Q: What does DFT-PBEsol give for Fe9Hf2Sc in R-3m (-4.5% uniaxial deformation along [0001])?
A: The volume is 12.7 Å³/atom.

Task: estimate the PET-OMAD-S (machine-learned potential) result for Sn13C in Imm2 (remark: without LO-TO splitting).
Answer: top optical phonon 514 cm-1

Task: estimate the r²SCAN+D3(BJ) result for MgSn3O4 in P4mm (at 2 GPa).
Answer: volume 16.2 Å³/atom

Q: What does WC give for Co3Cr in P6_3/mmc?
A: The density of states within about 0.2 eV of the Fermi level is 1.166 states/eV per atom.

Q: What does r²SCAN+D4 give for C7H9N in Fdd2?
A: The computed band gap is 4.24 eV.

Task: estimate the HSE06+BSE result for AlHf2NbO8 in I-4m2 (-2.4% biaxial strain in the (001) plane).
Answer: reflectance at 589 nm 13.89 % and refractive index at 589 nm 2.188

Task: estimate the WC result for Sr4In2Ge2BiAs in Pm.
Answer: density of states within about 0.2 eV of the Fermi level 0.110 states/eV per atom

Task: estimate the DFT-r2SCAN result for FeNa6S4 in P6_3mc.
Answer: volume 21.3 Å³/atom